Formula  Symmetry  Case  Theory  Remark  Result
orthorhombic Rh-Ni-Cu compound RhNiCu  No. 44  -  PBEsol  -  D(E) averaged from about 0.4 eV below to about 0.4 eV above EF 1.306 states/eV per atom; spin polarisation of the electronic states near the Fermi level -30.40 %; largest atomic spin magnetic moment 0.650 Bohr magnetons
orthorhombic Nb-Re compound Nb2Re  No. 69  -  r²SCAN  -  D(E) averaged from about 0.4 eV below to about 0.4 eV above EF 0.595 states/eV per atom
monoclinic Au-Cu-Pd compound AuCuPd  No. 10  1/1 superlattice  PBEsol  -  D(E) averaged from about 0.4 eV below to about 0.4 eV above EF 0.435 states/eV per atom
MnCdSn2N2P2  P3m1  1 + 1 superlattice  PBE  -  D(E) averaged from about 0.4 eV below to about 0.4 eV above EF 0.437 states/eV per atom; spin polarisation of the electronic states near the Fermi level 0.79 %; largest atomic spin magnetic moment 1.699 Bohr magnetons
MoVTe2Se2  P3m1  -  LDA  -  D(E) averaged from about 0.4 eV below to about 0.4 eV above EF 0.415 states/eV per atom; spin polarisation of the electronic states near the Fermi level -15.27 %; largest atomic spin magnetic moment 0.588 Bohr magnetons
monoclinic PtPdGeSi  No. 6  1/1 superlattice  revPBE  -  D(E) averaged from about 0.4 eV below to about 0.4 eV above EF 0.280 states/eV per atom
trigonal ordered Hf0.5Zr0.5WN2  No. 164  1/1 superlattice  PBEsol  -  D(E) averaged from about 0.4 eV below to about 0.4 eV above EF 0.314 states/eV per atom
TiVO4  Cmmm  1 + 1 superlattice  r²SCAN  -  D(E) averaged from about 0.4 eV below to about 0.4 eV above EF 0.390 states/eV per atom; spin polarisation of the electronic states near the Fermi level 99.97 %; largest atomic spin magnetic moment 0.857 Bohr magnetons
millerite (nickel monosulfide)  -  -  r²SCAN  -  D(E) averaged from about 0.4 eV below to about 0.4 eV above EF 0.502 states/eV per atom
orthorhombic Hf4CN  No. 65  1/1 superlattice  PBE  -  D(E) averaged from about 0.4 eV below to about 0.4 eV above EF 0.477 states/eV per atom
PtNiSi2  Pmc21  -  PBEsol  -  D(E) averaged from about 0.4 eV below to about 0.4 eV above EF 0.262 states/eV per atom
hexagonal TiClF  No. 194  -  SCAN  -  D(E) averaged from about 0.4 eV below to about 0.4 eV above EF 0.671 states/eV per atom; spin polarisation of the electronic states near the Fermi level 48.69 %; largest atomic spin magnetic moment 1.015 Bohr magnetons
tetragonal Pb2CSi  No. 115  -  r²SCAN  -  D(E) averaged from about 0.4 eV below to about 0.4 eV above EF 0.218 states/eV per atom
hexagonal Fe2SbSe  No. 187  -  r²SCAN  -  D(E) averaged from about 0.4 eV below to about 0.4 eV above EF 0.873 states/eV per atom; spin polarisation of the electronic states near the Fermi level -53.76 %; largest atomic spin magnetic moment 2.311 Bohr magnetons
rhombohedral Nb2CO  No. 166  -  PBE  -  D(E) averaged from about 0.4 eV below to about 0.4 eV above EF 0.339 states/eV per atom
antiperovskite ZnCNi3  -  -  PBE  doubtful  D(E) averaged from about 0.4 eV below to about 0.4 eV above EF 0.662 states/eV per atom